Computed values

| crystal | case | theory | remark | adsorption energy E$_{ads}$ of the reactant (negative = exothermic) [eV] |
|---|---|---|---|---|
| OH-terminated α-cristobalite SiO$_{2}$(101) with 4.9 OH nm⁻² as single silanols | reaction O-InMe2* + OH → O-InMe(OH)* + Me (ligand's substitution by a radical; following O-H* + InMe3 → O-InMe2* + CH4; the grafted In is bonded to one O and one OH of the surface), lateral cell size 1.63 nm² | r²SCAN+rVV10 | not checked against measurements; an electron probably moves, or a bond changes, on adsorption; the surface has already gained unpaired spins | -1.56 |